First-principles data

amorphous InGaZnO4 (cooled at 3 K/ps), Ga atom (bonded to 5 O; 2.37 Å from the defect) at an O vacancy holding two H (charge +2; as one H on metal and a hydroxyl; the missing O was bonded to 3 In and 1 Zn; nearest metals In at 2.1 Å, In at 2.1 Å, In at 2.6 Å, Zn at 2.7 Å and Ga at 3.2 Å) / r²SCAN (remark: not checked against measurements; a learned potential made the glass; without the cell's charged background, about 0.2 eV higher per unit of positive charge; with the core hole its sign may differ) / initial-state Ga 1s binding energy relative to the average for gallium in the defect-free film 0.11 eV / Ga 1s binding energy shift in the initial-state approximation, relative to the same atom without the defect 0.11 eV